Relaxed structures from a DFT study of the aqueous equilibrium [Ce(H3SiO4)(H2O)7]³⁺ + H3SiO4⁻ ⇌ [Ce(H3SiO4)2(H2O)6]²⁺ + H2O; ligand, in any protonation state: silicate

They can include metastable forms and fragments. Learned potentials proposed many of the starting structures.

A dissolved species (1 Ce, 18 H, 14 O and 2 Si atoms, charge +2, singlet), relaxed in B3LYP-D4 in a continuum of water:
35
pbc="F F F"
Ce 0.088 -0.036 -0.028
O 1.831 1.127 0.346
Si 2.32 2.62 0.726
O 3.947 2.634 0.851
O 1.573 2.943 2.169
O 1.888 3.734 -0.397
O 0.251 -1.932 -0.981
Si -0.557 -3.305 -1.256
O -1.911 -2.821 -2.076
O -0.973 -4.083 0.127
O 0.38 -4.311 -2.135
O -0.422 1.084 2.169
O -0.734 2.371 -0.499
O 0.883 0.582 -2.321
O -1.985 -0.147 -1.473
O 1.324 -1.428 1.639
O -1.678 -1.429 1.229
H 4.409 3.462 1.05
H 1.517 3.854 2.495
H 0.947 3.681 -0.65
H -2.664 -3.423 -2.174
H -1.392 -3.502 0.788
H 0.088 -5.219 -2.306
H 0.168 1.857 2.338
H -1.333 1.396 2.292
H -1.343 2.701 0.182
H -1.222 2.433 -1.336
H 0.28 0.33 -3.04
H 1.07 1.526 -2.45
H -2.18 -1.072 -1.755
H -2.797 0.195 -1.067
H 1.478 -1.005 2.501
H 0.942 -2.299 1.834
H -2.592 -1.179 1.015
H -1.603 -1.34 2.193

A dissolved species (1 Ce, 20 H, 15 O and 2 Si atoms, charge +2, singlet), relaxed in B3LYP-D4 in a continuum of water:
38
pbc="F F F"
Ce -0.149 -0.44 -0.392
O -1.086 1.467 -0.484
Si -0.931 3.031 -0.837
O -0.584 3.26 -2.431
O -2.355 3.77 -0.534
O 0.305 3.555 0.116
O -0.949 -0.668 1.571
Si -0.567 -1.022 3.097
O 0.407 0.219 3.587
O 0.225 -2.459 3.214
O -1.935 -1.144 3.979
O 1.303 1.11 1.106
O 1.829 -1.589 0.776
O -0.693 0.177 -2.916
O 0.863 -2.162 -2.077
O -2.454 -1.159 -1.09
O 1.8 0.712 -1.528
O -0.644 -3.009 0.041
H 0.925 0.143 4.403
H 1.64 -1.835 -2.558
H -2.58 -0.967 -2.035
H 0.628 4.468 0.079
H 1.088 2.046 0.909
H 2.626 0.754 -1.021
H -0.053 -0.162 -3.562
H 2.166 -2.355 0.283
H -1.886 -1.379 4.917
H 0.01 -3.548 -0.433
H -2.506 4.672 -0.853
H 0.348 3.293 -2.699
H 1.034 -2.516 2.676
H 2.588 -0.997 0.901
H -0.698 1.144 -3.039
H 2.041 0.452 -2.43
H -2.524 -2.125 -1.001
H 0.239 -2.447 -2.764
H -0.557 -3.26 0.975
H 1.086 0.973 2.054

A dissolved species (1 Ce, 16 H, 13 O and 2 Si atoms, charge +2, singlet), relaxed in B3LYP-D4 in a continuum of water:
32
pbc="F F F"
Ce 0.051 0.245 -0.06
O 0.185 -1.489 -1.272
Si 0.153 -1.993 -2.81
O 0.487 -3.569 -3.05
O 1.334 -1.132 -3.559
O -1.362 -1.589 -3.312
O 0.512 -0.832 1.696
Si 0.465 -0.757 3.314
O 1.119 -2.117 3.931
O -1.06 -0.615 3.895
O 1.354 0.592 3.673
O 1.343 1.89 1.277
O 2.021 0.608 -1.475
O -0.377 2.465 -1.172
O -1.685 1.149 1.58
O -2.143 0.058 -1.204
H -0.171 -4.244 -2.824
H 1.697 -1.392 -4.418
H -1.663 -1.75 -4.219
H 1.068 -2.292 4.883
H -1.607 0.04 3.423
H 1.33 0.975 4.563
H 1.02 2.805 1.257
H 1.43 1.633 2.227
H 2.3 1.519 -1.658
H 1.987 0.136 -2.338
H 0.305 3.141 -1.021
H -1.222 2.889 -0.949
H -2.596 1.103 1.243
H -1.54 2.081 1.816
H -2.096 -0.434 -2.055
H -2.638 0.875 -1.377

A dissolved species (1 Ce, 20 H, 15 O and 2 Si atoms, charge +2, singlet), relaxed in B3LYP-D4 in a continuum of water:
38
pbc="F F F"
Ce -0.153 -0.403 -0.429
O -1.14 1.48 -0.573
Si -0.922 3.047 -0.889
O -0.233 3.299 -2.359
O -2.373 3.795 -0.889
O 0.078 3.578 0.315
O -0.981 -0.722 1.508
Si -0.631 -1.066 3.043
O 0.35 0.167 3.54
O 0.13 -2.512 3.218
O -2.022 -1.155 3.896
O 1.199 1.159 1.105
O 1.823 -1.483 0.795
O -0.774 -0.041 -2.947
O 1.215 -1.766 -2.19
O -2.493 -1.159 -1.026
O 1.628 1.063 -1.616
O -0.526 -2.98 -0.151
H 0.852 0.093 4.366
H 2.04 -2.158 -1.862
H -2.533 -2.123 -0.904
H 0.522 4.436 0.24
H 0.92 2.091 0.974
H 2.387 1.274 -1.048
H -0.059 -0.323 -3.54
H 2.15 -2.33 0.455
H -1.997 -1.432 4.824
H 0.138 -3.543 -0.579
H -2.438 4.729 -1.137
H 0.606 2.821 -2.486
H 0.985 -2.59 2.763
H 2.602 -0.914 0.903
H -0.937 0.89 -3.169
H 1.994 0.594 -2.383
H -2.621 -1.012 -1.979
H 0.736 -2.495 -2.616
H -0.537 -3.26 0.779
H 1.013 0.951 2.048

A dissolved species (1 Ce, 18 H, 14 O and 2 Si atoms, charge +2, singlet), relaxed in B3LYP-D4 in a continuum of water:
35
pbc="F F F"
Ce 0.143 -0.731 -0.629
O -0.206 1.31 -1.078
Si -0.293 2.824 -0.497
O -1.597 3.022 0.495
O 1.029 3.118 0.417
O -0.473 3.942 -1.677
O -0.785 -0.564 1.262
Si -1.022 0.063 2.738
O -1.927 1.414 2.716
O 0.523 0.337 3.27
O -1.833 -0.928 3.756
O 1.835 0.488 0.9
O 1.895 -2.377 0.098
O 0.076 -1.8 -2.908
O -2.277 -0.591 -1.362
O 2.267 -0.135 -1.898
O -0.922 -3.024 -0.426
H -1.817 2.034 1.956
H -2.682 -1.446 -1.577
H 0.135 3.932 -2.432
H 2.761 0.216 0.802
H 2.642 -0.843 -2.447
H 0.467 -1.266 -3.619
H 2.818 -2.082 0.031
H -1.407 -1.752 4.035
H -0.5 -3.734 -0.938
H 1.523 2.305 0.663
H -2.478 3.081 0.094
H 0.681 0.842 4.082
H 1.863 -3.253 -0.322
H -0.808 -2.053 -3.223
H 2.162 0.627 -2.489
H -2.424 -0.026 -2.138
H -0.969 -3.351 0.487
H 1.602 0.403 1.855

A dissolved species (1 Ce, 16 H, 13 O and 2 Si atoms, charge +2, singlet), relaxed in B3LYP-D4 in a continuum of water:
32
pbc="F F F"
Ce -0.418 0.648 -0.545
O 1.289 0.114 -1.728
Si 2.593 -0.298 -0.843
O 2.013 0.296 0.595
O 2.949 -1.877 -0.756
O 3.977 0.391 -1.353
O -0.082 -1.702 2.654
Si -0.237 -2.514 1.228
O -0.521 -1.364 0.137
O 1.151 -3.268 0.772
O -1.376 -3.68 1.33
O -0.752 2.13 -2.54
O -2.647 1.708 -0.089
O -1.997 -0.439 -2.107
O 0.439 2.927 0.036
O -0.596 0.892 1.942
H -2.541 -1.153 -1.734
H 2.335 -2.456 -0.245
H -3.197 1.861 -0.875
H 1.468 -4.051 1.248
H -0.057 3.68 -0.325
H -0.453 0.032 2.403
H 0.071 2.461 -2.936
H 3.974 1.33 -1.59
H -2.236 -3.469 1.726
H 0.537 3.1 0.987
H -1.307 2.913 -2.391
H -2.598 0.121 -2.625
H -2.616 2.558 0.382
H -0.049 -2.167 3.504
H 2.33 0.039 1.473
H -1.445 1.237 2.263

A dissolved species (1 Ce, 18 H, 14 O and 2 Si atoms, charge +2, singlet), relaxed in B3LYP-D4 in a continuum of water:
35
pbc="F F F"
Ce 0.543 -0.477 -0.633
O -0.119 1.533 -0.61
Si -1.273 2.607 -0.224
O -0.982 4.086 -0.86
O -2.728 2.024 -0.686
O -1.379 2.846 1.406
O -0.421 -0.855 1.21
Si -0.81 -0.487 2.741
O -2.005 0.612 2.87
O 0.62 0.072 3.358
O -1.39 -1.764 3.583
O 2.104 0.501 1.106
O 2.532 -2.01 -0.439
O 0.238 -0.714 -3.109
O -2.026 -0.619 -1.178
O 2.513 0.65 -1.797
O -0.085 -2.926 -0.913
H -1.857 1.47 2.407
H -2.457 -1.25 -0.578
H -0.676 3.341 1.855
H 2.996 0.121 1.117
H 2.956 0.126 -2.485
H -0.284 -1.461 -3.443
H 3.406 -1.63 -0.628
H -0.839 -2.556 3.669
H -0.098 -3.24 -1.832
H -2.707 1.068 -0.913
H -0.767 4.158 -1.802
H 0.649 0.478 4.237
H 2.487 -2.844 -0.936
H 1.038 -0.677 -3.659
H 2.274 1.49 -2.221
H -2.235 -0.931 -2.074
H -0.964 -3.134 -0.556
H 1.746 0.393 2.019

A dissolved species with 12 outer waters (1 Ce, 42 H, 26 O and 2 Si atoms, charge +2, singlet), relaxed in B3LYP-D4 in a continuum of water:
71
pbc="F F F"
Ce -0.625 1.409 0.935
O -1.18 3.461 1.198
Si -0.758 4.75 2.087
O -0.871 4.466 3.712
O 0.806 5.137 1.803
O -1.728 6.042 1.812
O 0.089 1.332 2.885
Si 1.092 1.361 4.163
O 0.774 2.669 5.091
O 2.636 1.517 3.63
O 0.907 -0.026 5.013
O 1.734 2.641 1.022
O -0.551 -1.061 1.209
O -2.068 -1.621 -0.954
O -2.476 1.045 -0.61
O 0.617 0.8 -1.031
O -2.657 0.867 2.342
H 0.226 3.367 4.663
H -2.543 0.071 -0.765
H -1.885 6.317 0.896
H 2.332 2.392 0.293
H 1.608 0.763 -0.904
H -2.523 -2.428 -1.28
H 0.344 -1.499 1.145
H 0.098 -0.531 4.758
H -3.407 0.499 1.849
H 1.335 4.39 1.446
H -1.752 4.316 4.089
H 3.017 0.779 3.083
H -1.119 -1.447 0.495
H -1.33 -1.501 -1.577
H 0.381 0.072 -1.659
H -2.335 1.447 -1.517
H -2.404 0.183 3.005
H 2.199 2.354 1.834
O 2.745 -3.176 -1.161
H 1.973 -3.529 -1.643
H 3.098 -2.449 -1.72
O 0.17 -1.211 -2.82
H 1.062 -1.245 -3.2
H -0.426 -0.878 -3.545
O -2.041 2.008 -3.053
H -2.784 2.512 -3.418
H -1.948 1.218 -3.641
O -3.587 -2.15 -4.39
H -3.339 -2.802 -3.692
H -4.439 -1.786 -4.105
O 3.255 0.837 -0.623
H 3.576 0.225 -1.323
H 3.468 0.404 0.235
O 0.035 -3.931 -2.115
H 0.038 -2.988 -2.397
H -0.111 -3.894 -1.157
O 1.842 -2.248 1.189
H 1.815 -3.015 1.781
H 2.168 -2.597 0.311
O -2.786 -3.887 -2.397
H -3.256 -4.713 -2.204
H -1.829 -4.114 -2.413
O -1.659 -0.274 -4.542
H -2.396 -0.945 -4.517
H -1.431 -0.162 -5.478
O 3.591 -0.312 1.901
H 4.446 -0.713 2.118
H 2.976 -1.071 1.722
O -1.387 -1.136 3.867
H -1.067 -1.32 2.954
H -1.824 -1.949 4.163
O 3.852 -1.036 -2.595
H 3.433 -0.811 -3.441
H 4.785 -1.196 -2.814

A dissolved species with 12 outer waters (1 Ce, 42 H, 26 O and 2 Si atoms, charge +2, singlet), relaxed in B3LYP-D4 in a continuum of water:
71
pbc="F F F"
Ce -0.252 0.372 0.119
O -0.167 2.446 -0.471
Si 0.11 3.931 0.147
O -1.029 4.299 1.281
O 1.568 3.945 0.9
O 0.061 5.093 -0.991
O -0.993 0.92 2.01
Si -0.837 1.435 3.549
O -1.108 3.034 3.66
O 0.704 1.117 4.034
O -1.926 0.722 4.548
O 1.772 1.246 1.496
O 1.127 -1.564 0.946
O -0.667 -0.98 -1.961
O -2.603 1.039 -0.622
O 1.746 0.55 -1.353
O -1.776 -1.648 0.742
H -1.049 3.559 2.82
H -3.302 0.341 -0.549
H 0.25 4.883 -1.943
H 2.577 0.715 1.298
H 2.324 -0.241 -1.547
H -0.215 -0.61 -2.736
H 2.079 -1.331 1.067
H -1.871 -0.236 4.681
H -1.547 -2.385 0.151
H 1.845 3.051 1.204
H -1.967 4.068 1.023
H 0.866 0.238 4.482
H 1.106 -2.259 0.229
H -1.597 -1.215 -2.258
H 1.586 1.002 -2.195
H -2.562 1.305 -1.559
H -1.495 -1.951 1.639
H 1.594 1.136 2.46
O -3.448 3.397 0.618
H -3.936 3.909 -0.046
H -3.208 2.553 0.169
O 1.011 -3.118 -1.212
H 0.678 -4.047 -1.25
H 0.323 -2.544 -1.609
O 3.291 -1.601 -1.606
H 2.616 -2.315 -1.576
H 3.868 -1.764 -2.39
O 0.325 4.509 -3.606
H 1.199 4.198 -3.89
H -0.242 3.704 -3.587
O -1.296 2.317 -3.018
H -0.837 2.35 -2.148
H -0.962 1.514 -3.446
O 4.982 -1.925 -3.738
H 5.559 -2.702 -3.673
H 4.55 -2.014 -4.603
O 3.695 -0.655 0.916
H 4.423 -1.015 1.444
H 3.791 -1.018 0.003
O 0.9 -1.287 5.171
H 1.793 -1.659 5.235
H 0.449 -1.808 4.463
O -3.119 -1.603 -2.744
H -3.198 -2.529 -3.018
H -3.673 -1.52 -1.935
O -4.24 -1.074 -0.287
H -5.09 -1.086 0.178
H -3.563 -1.433 0.327
O -0.392 -2.441 3.027
H -0.4 -3.409 3.083
H 0.299 -2.222 2.354
O 0.195 -5.733 -1.286
H -0.379 -5.989 -0.546
H -0.313 -5.97 -2.079

A dissolved species with 12 outer waters (1 Ce, 44 H, 27 O and 2 Si atoms, charge +2, singlet), relaxed in B3LYP-D4 in a continuum of water:
74
pbc="F F F"
Ce -0.699 0.417 -0.851
O -2.543 0.393 -1.962
Si -3.712 -0.542 -2.546
O -4.414 -1.219 -1.203
O -4.78 0.368 -3.385
O -3.149 -1.719 -3.544
O -0.426 2.252 -1.906
Si 0.38 3.253 -2.883
O 1.701 2.492 -3.511
O -0.631 3.639 -4.114
O 0.838 4.595 -2.055
O 0.522 -1.038 0.771
O -2.446 -0.805 0.656
O 2.771 -1.325 -0.844
O 1.033 -0.125 -2.542
O 1.476 1.554 0.121
O -1.453 1.984 0.829
O -0.936 -1.994 -1.702
H -4.94 -2.029 -1.281
H -5.542 -0.053 -3.811
H -2.309 -2.105 -3.227
H 2.496 2.429 -2.921
H -0.338 4.297 -4.762
H 1.81 4.814 -1.979
H 0.658 -0.692 1.7
H 0.322 -2 0.867
H -2.039 -1.664 0.854
H -3.237 -1.022 0.104
H 2.147 -1.14 -0.106
H 3.648 -1.037 -0.552
H 1.809 -0.514 -2.067
H 1.359 0.673 -3.008
H 2.011 1.191 0.862
H 1.202 2.456 0.407
H -1.421 1.715 1.797
H -0.929 2.819 0.772
H -0.086 -2.486 -1.792
H -1.506 -2.61 -1.174
O -2.298 -3.914 -0.312
H -1.55 -4.042 0.311
H -3.063 -3.697 0.242
O 0.184 -3.779 0.9
H 0.649 -3.869 0.032
H 0.709 -4.289 1.535
O -1.445 -3.083 3.385
H -2.047 -2.304 3.398
H -1.123 -3.143 2.47
O 1.343 -3.526 -1.562
H 2.073 -2.882 -1.415
H 1.662 -4.172 -2.21
O 3.562 2.255 -1.558
H 4.253 1.578 -1.619
H 2.892 1.917 -0.916
O 3.292 0.775 2.093
H 3.923 0.095 1.808
H 3.839 1.518 2.395
O 3.461 5 -1.772
H 3.677 5.477 -0.956
H 3.693 4.06 -1.596
O 0.352 4.021 0.601
H 0.579 4.715 1.237
H 0.481 4.401 -0.299
O 0.981 -0.147 3.231
H 1.032 -0.919 3.848
H 1.892 0.177 3.066
O -1.288 1.358 3.397
H -1.971 0.667 3.544
H -0.434 0.864 3.415
O 0.758 -2.332 4.827
H -0.033 -2.676 4.338
H 1.436 -3.017 4.729
O -3.058 -0.787 3.364
H -3.076 -0.701 2.385
H -3.984 -0.817 3.649

A dissolved species with 12 outer waters (1 Ce, 44 H, 27 O and 2 Si atoms, charge +2, singlet), relaxed in B3LYP-D4 in a continuum of water:
74
pbc="F F F"
Ce -0.4 -0.322 0.327
O -1.931 -1.116 -0.871
Si -3.088 -2.188 -1.283
O -3.501 -2.993 0.102
O -4.382 -1.42 -1.897
O -2.564 -3.252 -2.41
O -0.53 1.452 -0.843
Si 0.265 2.58 -1.694
O 1.141 1.9 -2.901
O -0.756 3.651 -2.372
O 1.292 3.267 -0.589
O 0.586 -1.01 2.653
O -1.971 -1.645 1.885
O 3.074 -1.459 -0.306
O 0.915 -0.802 -1.797
O 1.84 0.913 0.767
O -1.208 1.378 1.907
O 0.714 -2.64 0.328
H -3.209 -3.944 0.19
H -4.404 -0.428 -1.79
H -1.774 -3.784 -2.148
H 2.117 1.792 -2.738
H -1.437 4.031 -1.756
H 2.101 3.76 -0.908
H 0.213 -0.493 3.406
H 1.549 -1.003 2.76
H -1.414 -2.26 2.39
H -2.578 -2.207 1.337
H 3.005 -0.6 0.153
H 4.018 -1.594 -0.55
H 1.835 -1.024 -1.518
H 0.982 -0.012 -2.367
H 1.98 1.043 1.718
H 1.81 1.821 0.379
H -1.082 1.177 2.87
H -0.917 2.318 1.761
H 1.673 -2.444 0.174
H 0.661 -2.995 1.23
O -3.314 -0.613 4.132
H -3.593 -1.36 4.683
H -2.97 -1.018 3.305
O 3.544 4.273 -1.588
H 4.196 4.592 -0.946
H 3.838 3.365 -1.834
O 5.674 -1.855 -1.173
H 5.87 -2.785 -1.371
H 6.382 -1.575 -0.57
O -4.277 1.22 -1.491
H -4.151 1.275 -0.509
H -5.085 1.722 -1.674
O -3.912 1.254 1.209
H -2.964 1.294 1.471
H -4.24 0.428 1.595
O -0.462 3.919 1.434
H 0.323 3.853 0.844
H -0.2 4.478 2.181
O -2.537 -5.49 0.238
H -2.269 -5.758 1.13
H -1.697 -5.318 -0.248
O -0.862 0.484 4.421
H -0.668 1.02 5.204
H -1.767 0.096 4.542
O 3.709 1.588 -2.153
H 4.328 0.983 -2.642
H 3.588 1.17 -1.285
O 5.424 -0.125 -3.351
H 5.03 -0.611 -4.092
H 5.553 -0.798 -2.643
O -2.451 4.524 -0.434
H -2.677 5.465 -0.472
H -1.837 4.437 0.331
O -0.437 -4.575 -1.294
H 0.067 -3.909 -0.771
H 0.22 -5.1 -1.774
